First-principles data

Task: estimate the sX-LDA result for TiVO4 in I-4m2.
Answer: maximum local spin moment 1.335 μ_B